Simulation summary

| crystal | space group | case | theory | remark | maximum zone-center phonon frequency (no LO-TO splitting) [cm-1] |
|---|---|---|---|---|---|
| eta-Ti3N2 | - | - | HSE12 | without LO-TO splitting | 578 |
| CsCl-type PdAl | - | (001) in-plane biaxial strain of +2.4%, no out-of-plane cell relaxation | HSE06 | without LO-TO splitting | 200 |
| Pb2CdI6 | P-31m | -1.5% biaxial strain in the (0001) plane | HSE06+D3 | without LO-TO splitting | 123 |
| TiPdNiGa | F-43m | - | PBEsol | without LO-TO splitting | 228 |